| Crystal | Symmetry | Method | Result |
|---|---|---|---|
| Bi2ZnS4 | C2/m | r²SCAN | Zn–S nearest-neighbor distance 2.30 Å; Bi–S nearest-neighbor distance 2.59 Å |
| LiLa4AuO8 | Cmmm | r²SCAN | C44 39.6 GPa; C55 39.2 GPa; C66 39.6 GPa |